DFT results

Crystal  Method  Remark  Result
amorphous Si77N18B5 at 2.387 g/cm³  r2SCAN+rVV10  a learned potential made the glass  isochoric specific heat capacity from harmonic phonons at 500 K 0.883 J g⁻¹ K⁻¹; isochoric specific heat capacity from harmonic phonons at 600 K 0.917 J g⁻¹ K⁻¹
amorphous Fe45Co28B15Ta12  r2SCAN  a learned potential made the glass  isochoric specific heat capacity from harmonic phonons at 500 K 0.365 J g⁻¹ K⁻¹; isochoric specific heat capacity from harmonic phonons at 600 K 0.370 J g⁻¹ K⁻¹
amorphous 87.2SiO2–6.4Na2O–6.4CaO (mol%)  r2SCAN+rVV10  a learned potential made the glass  isochoric specific heat capacity from harmonic phonons at 500 K 0.973 J g⁻¹ K⁻¹; isochoric specific heat capacity from harmonic phonons at 600 K 1.03 J g⁻¹ K⁻¹
amorphous 74HfO2–26TiO2 (mol%)  r2SCAN+rVV10  a learned potential made the glass  isochoric specific heat capacity from harmonic phonons at 500 K 0.377 J g⁻¹ K⁻¹; isochoric specific heat capacity from harmonic phonons at 600 K 0.390 J g⁻¹ K⁻¹
amorphous Sn10Te90  r2SCAN+rVV10  a learned potential made the glass  isochoric specific heat capacity from harmonic phonons at 100 K 0.170 J g⁻¹ K⁻¹; isochoric specific heat capacity from harmonic phonons at 150 K 0.184 J g⁻¹ K⁻¹; isochoric specific heat capacity from harmonic phonons at 200 K 0.189 J g⁻¹ K⁻¹; isochoric specific heat capacity from harmonic phonons at 250 K 0.192 J g⁻¹ K⁻¹; isochoric specific heat capacity from harmonic phonons at 300 K 0.193 J g⁻¹ K⁻¹; isochoric specific heat capacity from harmonic phonons at 400 K 0.195 J g⁻¹ K⁻¹
amorphous 66.7ZrO2–18.7Ta2O5–14.7Nb2O5 (mol%)  r2SCAN+rVV10  a learned potential made the glass  isochoric specific heat capacity from harmonic phonons at 100 K 0.160 J g⁻¹ K⁻¹; isochoric specific heat capacity from harmonic phonons at 150 K 0.245 J g⁻¹ K⁻¹; isochoric specific heat capacity from harmonic phonons at 200 K 0.310 J g⁻¹ K⁻¹; isochoric specific heat capacity from harmonic phonons at 250 K 0.359 J g⁻¹ K⁻¹; isochoric specific heat capacity from harmonic phonons at 300 K 0.395 J g⁻¹ K⁻¹; isochoric specific heat capacity from harmonic phonons at 400 K 0.442 J g⁻¹ K⁻¹
amorphous Si68Al32 oxynitride with 68% N  r2SCAN+rVV10  a learned potential made the glass  isochoric specific heat capacity from harmonic phonons at 100 K 0.187 J g⁻¹ K⁻¹; isochoric specific heat capacity from harmonic phonons at 150 K 0.345 J g⁻¹ K⁻¹; isochoric specific heat capacity from harmonic phonons at 200 K 0.489 J g⁻¹ K⁻¹; isochoric specific heat capacity from harmonic phonons at 250 K 0.614 J g⁻¹ K⁻¹; isochoric specific heat capacity from harmonic phonons at 300 K 0.718 J g⁻¹ K⁻¹; isochoric specific heat capacity from harmonic phonons at 400 K 0.872 J g⁻¹ K⁻¹
amorphous 77SiO2–23SrO (mol%)  r2SCAN+rVV10  a learned potential made the glass; the cells have voids  isochoric specific heat capacity from harmonic phonons at 100 K 0.255 J g⁻¹ K⁻¹; isochoric specific heat capacity from harmonic phonons at 150 K 0.378 J g⁻¹ K⁻¹; isochoric specific heat capacity from harmonic phonons at 200 K 0.477 J g⁻¹ K⁻¹; isochoric specific heat capacity from harmonic phonons at 250 K 0.558 J g⁻¹ K⁻¹; isochoric specific heat capacity from harmonic phonons at 300 K 0.626 J g⁻¹ K⁻¹; isochoric specific heat capacity from harmonic phonons at 400 K 0.727 J g⁻¹ K⁻¹
amorphous Si0.65Al0.21Zr0.14O0.74N0.77  r2SCAN+rVV10  a learned potential made the glass  isochoric specific heat capacity from harmonic phonons at 100 K 0.188 J g⁻¹ K⁻¹; isochoric specific heat capacity from harmonic phonons at 150 K 0.326 J g⁻¹ K⁻¹; isochoric specific heat capacity from harmonic phonons at 200 K 0.447 J g⁻¹ K⁻¹; isochoric specific heat capacity from harmonic phonons at 250 K 0.551 J g⁻¹ K⁻¹; isochoric specific heat capacity from harmonic phonons at 300 K 0.636 J g⁻¹ K⁻¹; isochoric specific heat capacity from harmonic phonons at 400 K 0.762 J g⁻¹ K⁻¹
amorphous SiO0.348N1.101  r2SCAN+rVV10  a learned potential made the glass  isochoric specific heat capacity from harmonic phonons at 100 K 0.170 J g⁻¹ K⁻¹; isochoric specific heat capacity from harmonic phonons at 150 K 0.321 J g⁻¹ K⁻¹; isochoric specific heat capacity from harmonic phonons at 200 K 0.461 J g⁻¹ K⁻¹; isochoric specific heat capacity from harmonic phonons at 250 K 0.586 J g⁻¹ K⁻¹; isochoric specific heat capacity from harmonic phonons at 300 K 0.691 J g⁻¹ K⁻¹; isochoric specific heat capacity from harmonic phonons at 400 K 0.851 J g⁻¹ K⁻¹
amorphous 35.1Ta2O5–64.9TiO2 (mol%)  r2SCAN+rVV10  a learned potential made the glass  isochoric specific heat capacity from harmonic phonons at 100 K 0.154 J g⁻¹ K⁻¹; isochoric specific heat capacity from harmonic phonons at 150 K 0.236 J g⁻¹ K⁻¹; isochoric specific heat capacity from harmonic phonons at 200 K 0.301 J g⁻¹ K⁻¹; isochoric specific heat capacity from harmonic phonons at 250 K 0.351 J g⁻¹ K⁻¹; isochoric specific heat capacity from harmonic phonons at 300 K 0.388 J g⁻¹ K⁻¹; isochoric specific heat capacity from harmonic phonons at 400 K 0.437 J g⁻¹ K⁻¹
amorphous Zn31Al30In26Ga13 oxide  r2SCAN+rVV10  a learned potential made the glass  isochoric specific heat capacity from harmonic phonons at 100 K 0.205 J g⁻¹ K⁻¹; isochoric specific heat capacity from harmonic phonons at 150 K 0.304 J g⁻¹ K⁻¹; isochoric specific heat capacity from harmonic phonons at 200 K 0.384 J g⁻¹ K⁻¹; isochoric specific heat capacity from harmonic phonons at 250 K 0.444 J g⁻¹ K⁻¹; isochoric specific heat capacity from harmonic phonons at 300 K 0.490 J g⁻¹ K⁻¹; isochoric specific heat capacity from harmonic phonons at 400 K 0.549 J g⁻¹ K⁻¹
amorphous P10As5Te50S35  r2SCAN+rVV10  a learned potential made the glass  isochoric specific heat capacity from harmonic phonons at 500 K 0.295 J g⁻¹ K⁻¹; isochoric specific heat capacity from harmonic phonons at 600 K 0.298 J g⁻¹ K⁻¹
amorphous As24Se39Te37  r2SCAN+rVV10  a learned potential made the glass  isochoric specific heat capacity from harmonic phonons at 100 K 0.199 J g⁻¹ K⁻¹; isochoric specific heat capacity from harmonic phonons at 150 K 0.227 J g⁻¹ K⁻¹; isochoric specific heat capacity from harmonic phonons at 200 K 0.240 J g⁻¹ K⁻¹; isochoric specific heat capacity from harmonic phonons at 250 K 0.247 J g⁻¹ K⁻¹; isochoric specific heat capacity from harmonic phonons at 300 K 0.250 J g⁻¹ K⁻¹; isochoric specific heat capacity from harmonic phonons at 400 K 0.254 J g⁻¹ K⁻¹
amorphous Ge25Sb20Te55  r2SCAN+rVV10  a learned potential made the glass  isochoric specific heat capacity from harmonic phonons at 100 K 0.180 J g⁻¹ K⁻¹; isochoric specific heat capacity from harmonic phonons at 150 K 0.200 J g⁻¹ K⁻¹; isochoric specific heat capacity from harmonic phonons at 200 K 0.209 J g⁻¹ K⁻¹; isochoric specific heat capacity from harmonic phonons at 250 K 0.213 J g⁻¹ K⁻¹; isochoric specific heat capacity from harmonic phonons at 300 K 0.216 J g⁻¹ K⁻¹; isochoric specific heat capacity from harmonic phonons at 400 K 0.218 J g⁻¹ K⁻¹
amorphous Zr65W14Cu12Si9  r2SCAN  a learned potential made the glass  isochoric specific heat capacity from harmonic phonons at 100 K 0.179 J g⁻¹ K⁻¹; isochoric specific heat capacity from harmonic phonons at 150 K 0.217 J g⁻¹ K⁻¹; isochoric specific heat capacity from harmonic phonons at 200 K 0.234 J g⁻¹ K⁻¹; isochoric specific heat capacity from harmonic phonons at 250 K 0.243 J g⁻¹ K⁻¹; isochoric specific heat capacity from harmonic phonons at 300 K 0.249 J g⁻¹ K⁻¹; isochoric specific heat capacity from harmonic phonons at 400 K 0.254 J g⁻¹ K⁻¹